Simulation summary

We ran HSE on a substitutional Be atom adjacent to a substitutional O atom in cubic diamond (C) (charge -1, spin 1/2, about Cs symmetry, nucleus: C with 4 C at 1.53 to 1.55 Å, 2.33 Å from the atom with the most spin) and found that its isotropic ¹³C hyperfine coupling constant is 36.5 MHz, its ¹³C anisotropic hyperfine parameter b (A∥ = a + 2b) is 3.82 MHz, its local spin population from Voronoi analysis is 0.033 electrons, its Ns↑ − Ns↓ in the atom's PAW sphere is 0.005 electrons and its atomic p spin population ρp (PAW sphere) is 0.017 electrons. We ran PBEsol on HSE06 geometries on Cr at the Si position in 3C-SiC (F4̄3m) (3C polytype, charge +1, spin 1/2, about D2d symmetry, nucleus: C with 1 Cr at 1.90 Å and 3 Si at 1.90 to 1.92 Å, 1.9 Å from the atom with the most spin, mean of 4 alike) and found that its isotropic ¹³C hyperfine coupling constant is -18.9 MHz, its ¹³C anisotropic hyperfine parameter b (A∥ = a + 2b) is 1.67 MHz and its local spin population from Voronoi analysis is -0.021 electrons.